Calculated properties

| crystal | symmetry | system | method | result | measured |
|---|---|---|---|---|---|
| monoclinic Ti$_{24}$Mo$_{8}$C$_{24}$O | Pm | no spin | DFT (r2SCAN) | density 5.82 g/cm³; cohesive energy 6.86 eV/atom; states at Fermi level 0.355 per eV per atom | - |
| rhombohedral YBiTe$_{3}$ | R3m | - | r2SCAN+D4 | density 6.48 g/cm³; energy above competing phases 27 meV/atom | YBiTe3 (Bi2Te2S type, R-3m): density = 6.7 g/cm³ (X-ray density) |
| hexagonal ThPdAl | P$\bar{6}$2m | - | DFT (r2SCAN) | density 9.46 g/cm³; energy above competing phases -61 meV/atom; cohesive energy 5.37 eV/atom; states at Fermi level 0.45 per eV per atom | - |
| hexagonal Y$_{3}$HfSb$_{5}$ | P6$_{3}$/mcm | - | r2SCAN+rVV10 | density 7.57 g/cm³; energy above competing phases 86 meV/atom; cohesive energy 4.76 eV/atom; states at Fermi level 0.38 per eV per atom | - |
| defect chalcopyrite CdGa$_{2}$Te$_{4}$ | I$\bar{4}$ | - | r2SCAN+rVV10 | density 5.63 g/cm³; energy above competing phases -16 meV/atom; cohesive energy 2.91 eV/atom | density = 5.77 g/cm³ (defect chalcopyrite) |
| orthorhombic YScAl | Cmcm | - | r2SCAN+rVV10 | density 3.73 g/cm³; energy above competing phases 37 meV/atom; cohesive energy 4.42 eV/atom; states at Fermi level 0.81 per eV per atom | - |
| ZrZnGe2 | P4/mmm | - | DFT (r2SCAN) | density 7.25 g/cm³; energy above competing phases 189 meV/atom; cohesive energy 4.01 eV/atom; states at Fermi level 0.44 per eV per atom | - |
| tetragonal EuOI | P4/nmm | - | r2SCAN+rVV10 | density 6.67 g/cm³; energy above competing phases -83 meV/atom; cohesive energy 4.77 eV/atom; states at Fermi level 0.68 per eV per atom | - |
| hexagonal Hf$_{4}$SnC$_{3}$ | P6$_{3}$/mmc | - | DFT-PBEsol | density 12.35 g/cm³; energy above competing phases 1 meV/atom; states at Fermi level 0.27 per eV per atom | - |
| cubic TiGe$_{53}$ | F$\bar{4}$3m | - | DFT (r2SCAN) | density 5.22 g/cm³; energy above competing phases 52 meV/atom; cohesive energy 3.87 eV/atom | - |
| monoclinic PdV$_{2}$Se$_{6}$ | C2/m | - | r2SCAN+rVV10 | density 6.21 g/cm³; energy above competing phases 51 meV/atom; cohesive energy 4.02 eV/atom; states at Fermi level 0.25 per eV per atom | - |
| orthorhombic CaLa$_{3}$Te$_{4}$ | Cmmm | - | r2SCAN+rVV10 | density 6.04 g/cm³; energy above competing phases 25 meV/atom; cohesive energy 4.95 eV/atom; states at Fermi level 0.54 per eV per atom | - |
| trigonal ZrSnSe$_{4}$ | P$\bar{3}$m1 | - | r2SCAN+rVV10 | density 5.60 g/cm³; energy above competing phases 0 meV/atom; cohesive energy 4.38 eV/atom | - |
| tetragonal Y$_{2}$Ru | I4/mcm | - | DFT (r2SCAN) | density 6.32 g/cm³; energy above competing phases 30 meV/atom; cohesive energy 5.14 eV/atom; states at Fermi level 0.62 per eV per atom | - |
| trigonal SrSiTeO$_{6}$ | P312 | - | r2SCAN+rVV10 | density 4.93 g/cm³; energy above competing phases -6 meV/atom; cohesive energy 5.28 eV/atom | - |
| cubic MgTaRu$_{2}$ | Fm$\bar{3}$m | - | DFT (r2SCAN) | density 11.24 g/cm³; energy above competing phases 11 meV/atom; cohesive energy 5.95 eV/atom; states at Fermi level 0.70 per eV per atom | - |